With LDA, we obtain for AlBN2 [P3m1] an orientationally averaged effective hole mass (harmonic average) of 0.882 mₑ, a Voigt–Reuss–Hill shear modulus of 159.2 GPa, an aggregate Young's modulus Y (VRH) of 396.0 GPa, a stiffness matrix element C11 of 468.4 GPa and a stiffness matrix element C12 of 154.4 GPa.